r2SCAN-D4//ωB97X-D3(BJ) gives dissociative electron ionisation of an isolated BaH molecule into Ba⁺, neutral H and 2 outgoing electrons (remark: not checked against measurements) a thermochemical threshold energy at 0 K of 7.34 eV.
ωB97M-V//ωB97X-D3(BJ) gives dissociative attachment (e + IrS → Ir + S⁻, gas phase) (remark: not checked against measurements; includes a large, rough spin-orbit shift) a thermochemical threshold energy at 0 K of 1.93 eV.
B2GP-PLYP-D3(BJ)//ωB97X-D3(BJ) predicts that the gas-phase dissociative electron attachment e⁻ + Hf(vinyl)Cl3 → HfCl3 + C2H3⁻ (remark: not checked against measurements) has a thermochemical threshold energy at 0 K of 3.20 eV.
CCSD(T)//ωB97X-D3(BJ) gives ion-pair production in the gas phase (e + Si(SiH3)F3 → SiH3⁺ + SiF3⁻ + e) (remark: not checked against measurements) a thermochemical threshold energy at 0 K of 9.27 eV.
CCSD(T)//ωB97X-D3(BJ) predicts that the gas-phase ion-pair formation e⁻ + ZrO2 → ZrO⁺ + O⁻ + e⁻ (remark: not checked against measurements) has a thermochemical threshold energy at 0 K of 11.92 eV.
r2SCAN-D4//ωB97X-D3(BJ) predicts that the gas-phase dissociative electron attachment e⁻ + B(OiPr)3 → B(OiPr)2 + OiPr⁻ (remark: not checked against measurements) has a thermochemical threshold energy at 0 K of 3.82 eV.
PBE0-D3(BJ)//ωB97X-D3(BJ) gives the gas-phase dissociative ionization e⁻ + ReO3Cl → ReO3⁺ + Cl + 2 e⁻ (remark: not checked against measurements) a thermochemical threshold energy at 0 K of 14.82 eV.
CCSD(T)//ωB97X-D3(BJ) predicts that the gas-phase ion-pair formation e⁻ + CuEt → Cu⁻ + C2H5⁺ + e⁻ (remark: not checked against measurements) has a thermochemical threshold energy at 0 K of 9.17 eV.